Simulation summary

[r2SCAN meta-GGA] Si2 W1 (space group No. 139), C11b structure, [001] tension at a constant hydrostatic pressure of 8 GPa, other stress components relaxed, stress and strain relative to the hydrostatic state (remark: past the first instability in r2SCAN): stiffness of the softest long-wavelength acoustic mode at a tensile strain of 10% = 113.7 GPa, stiffness of the softest long-wavelength acoustic mode at a tensile strain of 15% = 48.9 GPa
[r2SCAN meta-GGA] Al1 N1 (space group No. 186), wurtzite phase, (0001) biaxial tension, equal in-plane strains, zero stress normal to the plane: smallest elastic wave modulus when biaxially strained by 7% = 42.2 GPa
[r2SCAN meta-GGA] Ge (space group No. 227), under [111] uniaxial tensile stress: stiffness of the softest long-wavelength acoustic mode at a tensile strain of 15% = 18.8 GPa
[r2SCAN meta-GGA] Al (space group No. 225), under [210] uniaxial tensile stress: stiffness of the softest long-wavelength acoustic mode at a tensile strain of 10% = 6.2 GPa